DFT results

- CaZrTeO6 (P312): r2SCAN meta-GGA heat of formation -2.51 eV/atom
- Ti3NbIn2N2 (P3m1, #156): r2SCAN meta-GGA shear modulus G 87 GPa, Young's modulus 220 GPa
- ScGaN2 (Pmc21), (110) surface: r2SCAN meta-GGA surface energy γ 1.51 J/m2
- Li2FeSiO4 (Pmn21): r2SCANh magnetization M 0.00 μB/atom
- SrPbGeO4 (P2_12_12_1, #19), wavelength: 589: HSE06 with independent particles HSE06 absorption coefficient at 589 nm 0 per μm, HSE06 high-frequency dielectric constant in the independent-particle approximation 3.68, Abbe number from the HSE06 band structure 28.0
- Y3AuO (Cmcm), (130) surface: r2SCAN+rVV10 surface energy γ 1.23 J/m2
- ZrCoP (Pnma), (013) surface, no spin: r2SCAN+rVV10 vacuum work function 3.86 eV
- S (R-3, #148), (40-41) slab: r2SCAN+rVV10 surface energy γ 0.20 J/m2